DFT results

Formula & Space group & Case & Theory & Remark & Result \\
\hline
GaAlAs$_{2}$ & Cm & - & PBEsol & - & lowest ω$_{opt}$(Γ) (< 0 if imaginary) 58.45 cm^-1 \\
Sr$_{4}$As$_{2}$ClBr & P2/m & +1% biaxial strain parallel to (100) & PBEsol & - & lowest ω$_{opt}$(Γ) (< 0 if imaginary) 49.17 cm^-1 \\
Ta$_{2}$NbCN$_{2}$ & Pm & - & r2SCAN+SOC & - & formation energy from the elements -1.02 eV atom⁻¹ \\
Mo2InGaO8 & Imm2 & - & r²SCAN & without LO-TO splitting & ω$_{max}$(Γ) 743 cm^-1 \\